First-principles data

At the ωB97X-D3(BJ) level, the gas-phase oxidative addition RuH2(PF3)3 + SiH4 → RuH3(SiH3)(PF3)3 (remark: an atom bridges the metal and another atom in the product; the path may end in a higher isomer of the product) shows a Hirshfeld charge at the Ru center of the product of 0.00 e.
At the PBEsol ΔSCF on r2SCAN+rVV10 geometries level, a surface O atom (bonded to 2 Zr, and to Ti of the adsorbate; 0.1 Å above the adsorbate-free surface's top heavy atom) beside intact adsorbed TiCl4 on bare monoclinic-phase ZrO$_2$ (-111) substrate (coverage 0.75 per nm²) (remark: its lab check passed, but had no case like this) shows an E$_B$(O 1s) (adsorbate-free surface E$_{vac}$ = 0, calibrated to one experimental line) of 536.13 eV and an O 1s BE shift from the substrate signal of 0.79 eV.